DFT results

Compound	Space group	Case	Theory	Remark	Result
HfTiPt9In	I4/mmm	at 4 GPa	r2SCAN	-	change in volume -1.584 %
HfZrMo$_2$N$_4$ (hafnium zirconium molybdenum nitride)	P3m1, no. 156	-	HSEsol	-	theoretical band gap 0.00 eV
Mn$_3$Si$_2$ (manganese silicide)	R$\bar{3}$m, no. 166	-	SCAN+rVV10	doubtful: it includes the strain energy of another functional's geometry	formation energy -0.13 eV/atom
GaSb (gallium antimonide)	Fm$\bar{3}$m, no. 225	-	OFR2	-	volume 23.0 Å³/atom
Pt-Al-In compound PtAlIn	P4/nmm, no. 129	-	r²SCAN-L	-	density of states within about 0.2 eV of the Fermi level 0.386 states/eV per atom
InAl$_4$P$_4$N	Imm2, no. 44	-	HSE06	-	theoretical smallest direct gap 1.766 eV
KCaTi2O6	P4/mmm	-	r2SCAN	-	density 3.816 g/cm³; mean distance to the nearest neighbour 2.101 Å; lattice constant a 5.513 Å; lattice constant c 3.878 Å; mean distance from the Ti site to its 6 nearest neighbours 1.947 Å
CaMnCl4	P2/m	-	r2SCAN	-	theoretical band gap 3.28 eV
V-Ni compound V$_4$Ni$_3$	P6/mmm, no. 191	-	r²SCAN+rVV10	-	volume 11.8 Å³/atom
Ti-Zn-Pb compound TiZnPb$_2$	P4/mmm, no. 123	-	TM	-	density of states within about 0.2 eV of the Fermi level 0.652 states/eV per atom
HoSCl	Pmmn, no. 59	-	CHGNet 0.3.0+D3(BJ) (machine-learned potential)	-	lowest optical phonon at the zone centre (negative if imaginary) 43.22 cm⁻¹
Mn-Ir-Sn compound MnIr$_2$Sn	Fm$\bar{3}$m, no. 225	-	LDA	-	net magnetic moment 1.20 μB/atom